DFT results

With r2SCAN meta-GGA, we obtain for Ti2Cr4Si3C3 (space group #15) an electric field gradient V_zz at Ti of -1.32 ×10²¹ V/m², a Ti quadrupolar asymmetry parameter η_Q of 0.51, a magnitude of C_Q(Ti) of 7.91 MHz and a highest nuclear quadrupole resonance frequency of titanium of 1.65 MHz. Calculations on La2CoTiO6 (space group #14) with r2SCAN+U yield an electron effective mass m_e* along the b direction of 5.6 m_0, an electron effective mass along a direction 5° from the reciprocal axis c* of 19 m_0 and an effective mass m_n* for electrons 5° away from the a axis of 34 m_0.